DFT results

amorphous Ga-Zn oxide (Ga:Zn = 1:5), defect-free, quenched sample 3 by HSE06 ΔSCF on r2SCAN geometries (remark: such values missed their lab check; a learned potential made the glass) → change in the site-averaged binding-energy spacing ΔE_B(O 1s − Ga 2p) on going from crystalline β-Ga₂O₃ to the sample -0.24 eV, mean O 1s − Zn 2p core-level binding energy difference minus that of crystalline ZnO -0.26 eV